We ran RPBE ΔSCF on r2SCAN+rVV10 geometries on an O atom (in CO; bonded to C) of the adsorbed product of the step CoCp(CO)2 → Co(C5H5)(CO)* + CO* on pristine Rh(111) (coverage 1.01 per nm²) (remark: its lab check passed, but had no case like this; the product may have lower forms) and found that its oxygen 1s electron binding energy below the Fermi level after calibration against a single experimental peak is 530.43 eV.
We ran PBEsol ΔSCF on r2SCAN+rVV10 geometries on an O atom (in C5O5W; bonded to C, and to Co of the surface; O-C 1.22 Å, O-surface Co 2.09 Å) of reacted W(CO)6 (split into C5O5W (on Co) and CO (on Co)) on pristine Co(0001) (coverage 1.19 per nm²) (remark: its lab check passed, but had no case like this; other products may be lower) and found that its oxygen 1s electron binding energy below the Fermi level after calibration against a single experimental peak is 531.01 eV.